Simulation summary

C2H4Bi4 (Cc) / rVV10 / mean first-shell distance ⟨R⟩ for the Bi site 2.577 Å